With HSE06, we obtain for Ba4HfO6 (R-3c) a computed band gap of 4.5 eV.
Calculations on triclinic LiGeSeS (P-1) with HSE06 yield a computed band gap of 2.4 eV.
With HSE06, we obtain for tetragonal Mg2NiO4 (P4_122) a computed band gap of 3.2 eV.
Calculations on hexagonal ScCl3 (scandium chloride) (P6_3/mmc) with an optimally tuned hybrid yield a computed band gap of 6.3 eV.